Simulation summary

r²SCAN+rVV10 predicts that BiPd2Te2 (P6_3/mmc, No. 194) has an imaginary part of the interband dielectric function at 3 eV of 11 and an imaginary part of the interband dielectric function at 5 eV of 4.7.
r²SCAN gives Pd2Au3Zn4 (C2/m) an imaginary part of the interband dielectric function at 0.5 eV of 49, an imaginary part of the interband dielectric function at 0.75 eV of 31, an imaginary part of the interband dielectric function at 1 eV of 25, an imaginary part of the interband dielectric function at 1.25 eV of 17, an imaginary part of the interband dielectric function at 1.5 eV of 14 and an imaginary part of the interband dielectric function at 2 eV of 8.9.
r²SCAN gives Nb4RhTa4 (I4/mmm, No. 139) an imaginary part of the interband dielectric function at 0.5 eV of 126, an imaginary part of the interband dielectric function at 0.75 eV of 57, an imaginary part of the interband dielectric function at 1 eV of 45, an imaginary part of the interband dielectric function at 1.25 eV of 41, an imaginary part of the interband dielectric function at 1.5 eV of 38 and an imaginary part of the interband dielectric function at 2 eV of 25.
r²SCAN predicts that Ba5Ge3F (I4/mcm) has an imaginary part of the interband dielectric function at 0.5 eV of 3.6, an imaginary part of the interband dielectric function at 0.75 eV of 2.3, an imaginary part of the interband dielectric function at 1 eV of 1.7, an imaginary part of the interband dielectric function at 1.25 eV of 6.3, an imaginary part of the interband dielectric function at 1.5 eV of 14 and an imaginary part of the interband dielectric function at 2 eV of 15.
r²SCAN gives CuScYZn (F-43m, No. 216) an imaginary part of the interband dielectric function at 3 eV of 7.9 and an imaginary part of the interband dielectric function at 5 eV of 6.7.
r²SCAN gives Au4InSc5 (P4/mmm, No. 123) an imaginary part of the interband dielectric function at 3 eV of 9.2 and an imaginary part of the interband dielectric function at 5 eV of 8.8.
r²SCAN predicts that CuLaMg (C2/m, No. 12) has an imaginary part of the interband dielectric function at 0.5 eV of 81, an imaginary part of the interband dielectric function at 0.75 eV of 42, an imaginary part of the interband dielectric function at 1 eV of 31, an imaginary part of the interband dielectric function at 1.25 eV of 25, an imaginary part of the interband dielectric function at 1.5 eV of 22 and an imaginary part of the interband dielectric function at 2 eV of 16.
r²SCAN predicts that CIr2Sr3 (C2/c, No. 15) has an imaginary part of the interband dielectric function at 0.5 eV of 54, an imaginary part of the interband dielectric function at 0.75 eV of 19, an imaginary part of the interband dielectric function at 1 eV of 13, an imaginary part of the interband dielectric function at 1.25 eV of 10, an imaginary part of the interband dielectric function at 1.5 eV of 9.7 and an imaginary part of the interband dielectric function at 2 eV of 7.5.
r²SCAN gives Hf3Ta3N (Fd-3m) an imaginary part of the interband dielectric function at 3 eV of 20 and an imaginary part of the interband dielectric function at 5 eV of 9.0.
r²SCAN gives AgZnAl2 (P2/m) an imaginary part of the interband dielectric function at 0.5 eV of 72, an imaginary part of the interband dielectric function at 0.75 eV of 65, an imaginary part of the interband dielectric function at 1 eV of 44, an imaginary part of the interband dielectric function at 1.25 eV of 34, an imaginary part of the interband dielectric function at 1.5 eV of 28 and an imaginary part of the interband dielectric function at 2 eV of 20.
r²SCAN predicts that FePd6Ga (P4/mmm) has an imaginary part of the interband dielectric function at 3 eV of 12 and an imaginary part of the interband dielectric function at 5 eV of 5.6.
r²SCAN gives Se2Yb (P4/nmm, No. 129) an imaginary part of the interband dielectric function at 3 eV of 1.4 and an imaginary part of the interband dielectric function at 5 eV of 9.0.